DFT results

Q: What does ωB97M-V//ωB97X-D3(BJ) give for gaseous OsS (name: osmium monosulfide) (remark: a ground state's spin is unsure)?
A: The ΔE for cation relaxation from the neutral equilibrium structure is 0.00 eV.